{"formula": "Ba2UO2Br2F4", "sg": "I4/mmm", "xc": "an independent-particle absorption spectrum (r2SCAN, shifted to HSE06's gap)", "E(α = 1 μm⁻¹) [eV]": 3.83, "independent-particle electronic dielectric constant": 2.96, "V-number": 40.6, "difference in optical absorption threshold between polarizations [eV]": 0.01, "calculated absorption onset relative to the band gap [eV]": 0.05}
{"formula": "zircon-type LuVO4", "sg": "I41/amd", "xc": "an independent-particle absorption spectrum (r2SCAN, shifted to HSE06's gap)", "E(α = 1 μm⁻¹) [eV]": 4.75, "independent-particle electronic dielectric constant": 4.31, "static birefringence Δn (IPA)": 0.161, "n(0) (IPA)": 2.08, "birefringence Δn at 589 nm for a photon energy below the direct gap": 0.175, "refractive index n at 589 nm (below the direct band gap)": 2.13}
{"formula": "As8O11", "sg": "P1", "xc": "r2SCAN with independent particles and G0W0's gap, where absorption reaches 1 per μm", "remark": "by direct transitions alone, 0.03 eV above the indirect gap", "E(α = 1 μm⁻¹) [eV]": 3.62}
{"formula": "MoTeSe", "sg": "P-6m2", "xc": "an independent-particle absorption spectrum (r2SCAN, shifted to HSE06's gap)", "remark": "by direct transitions alone, 0.54 eV above the indirect gap", "E(α = 1 μm⁻¹) [eV]": 1.44}
{"formula": "Ba2AgPI2", "sg": "P6_3/mmc", "xc": "r2SCAN+rVV10 with independent particles and HSE06's gap, where absorption reaches 1 per μm", "E(α = 1 μm⁻¹) [eV]": 1.78}
{"formula": "Na2TeI2Cl4", "sg": "Pnnm", "xc": "r2SCAN+rVV10 with independent particles and HSE06's gap, where absorption reaches 1 per μm", "E(α = 1 μm⁻¹) [eV]": 2.09}
{"formula": "BaThTe4", "sg": "P2_1", "case": "gap: G0W0, wavelength: 1064, thickness: 500", "xc": "r2SCAN+rVV10 with independent particles and G0W0's gap, where absorption reaches 1 per μm", "remark": "by direct transitions alone, 0.54 eV above the indirect gap", "E(α = 1 μm⁻¹) [eV]": 0.93}
{"formula": "tetragonal CsAuCl3 perovskite", "case": "gap: own, wavelength: 589, thickness: 30", "xc": "r2SCAN with independent particles and r2SCAN's gap, where absorption reaches 1 per μm", "remark": "by direct transitions alone, 0.03 eV above the indirect gap", "E(α = 1 μm⁻¹) [eV]": 0.82}